First-principles data

| Compound | Method | Remark | Result |
|---|---|---|---|
| Ti(0001)/wolframite-structured MgWO4(010) | r²SCAN+rVV10 with HSE06 band edges | - | E_c − E_F at the interface 0.67 eV |
| amorphous Hf0.5Zr0.5O1.22N0.52 on GaN | dielectric-dependent PBE0 | a learned potential made the glass | theoretical dielectric film band gap (E_g) 4.083 eV |
| Hf3Rh5 deposited on 4H-SiC(0001) | r²SCAN with HSE06 band edges | this method failed its lab check | E_c − E_F at the interface 1.49 eV; E_F − E_v at the interface 1.64 eV |
| Co2MnGa(110) (Fm-3m)/GaP(110) (F-43m) junction | r²SCAN+rVV10 | this method failed a lab check: work of separation | separation work 2.68 J/m^2 |
| Ti3SiC2(0001) (P63/mmc)/Zn(0001) (P63/mmc) junction | r²SCAN+rVV10 | - | separation work 3.25 J/m^2; closest atomic contact across the interface 2.62 Å; work function of Ti3SiC2 minus that of Zn 0.64 eV |
| amorphous Ta0.9Ga0.1O2.4 on 4H-SiC | r²SCAN with hybrid band edges | a learned potential made the glass | valence band offset (barrier for holes) 2.243 eV |
| RbLaSe2(0001) (R-3m) deposited on SnO(001) (P4/nmm) | r²SCAN+rVV10 with HSE06 band edges | - | ΔE_v (RbLaSe2 relative to SnO) 0.31 eV; ΔE_c (RbLaSe2 relative to SnO) 2.94 eV |
| V3B2 on Si(111) | r²SCAN with HSE06 band edges | this method failed its lab check | E_c − E_F at the interface 0.45 eV; E_F − E_v at the interface 0.67 eV |
| amorphous ZrO2 with a crystalline IrMo overlayer, with 7 interfacial O atoms per nm² | r²SCAN | a learned potential made the glass | separated-electrode WF 6.127 eV; unrelaxed W_ad 3.025 J/m^2 |
| I-42d CuGaSe2(101) on F-43m InAs(110) | r²SCAN+rVV10 | - | separation work 0.68 J/m^2; closest atomic contact across the interface 2.29 Å; potential step due to the interface dipole 0.21 eV |
| amorphous SiO2 with a Cr3Mo overlayer | r²SCAN with HSE06 band edges | a learned potential made the glass; doubtful | E_F − E_v at the interface 5.325 eV |
| amorphous Si0.7Ba0.3O1.7 on GaN | r²SCAN | a learned potential made the glass | insulator mass density ρ 3.328 g cm⁻³; insulator ε_∞ 2.449 |